Calculated properties

clean m-ZrO2(-111), surface Zr atom (bonded to 6 O, and to N of the adsorbate; 1.1 Å below the adsorbate-free surface's top heavy atom; one of 4 alike) beside the adsorbed product of the step Hf(NMe2)3* → Hf(NMe2)2* + NMe2* (earlier: Hf(NMe2)4 dissociates at its bond to NMe2), coverage 0.75 per nm² by r2SCAN ΔSCF on r2SCAN+rVV10 geometries (remark: its lab check passed, but had no case like this; the product may have lower forms; less sure for a transition metal in a compound) => Zr 3d5/2 CLS relative to the substrate component -0.14 eV, Zr 3d5/2 core-level shift excluding final-state screening, relative to the same line of the substrate -0.06 eV, final-state contribution to the Zr 3d5/2 core-level shift relative to the substrate peak -0.08 eV
clean Si(100)-p(2×2) surface with asymmetric dimers, Zr atom (bonded to 4 N, and to 2 Si of the surface) of intact adsorbed Zr(NEtMe)4, coverage 0.42 per nm² by r2SCAN ΔSCF on r2SCAN+rVV10 geometries (remark: not checked against measurements; partly dissociated, with a bond stretched by over 18%; less sure, as electrons probably drifted into a level that the hole pulls down; less sure for a transition metal in a compound) => core-level Zr 3d5/2 binding-energy shift (relative to Zr bonded to 4 N in gaseous Zr(NEtMe)4) 0.75 eV, final-state (screening) part of the Zr 3d5/2 shift (relative to Zr bonded to 4 N in gaseous Zr(NEtMe)4) -2.02 eV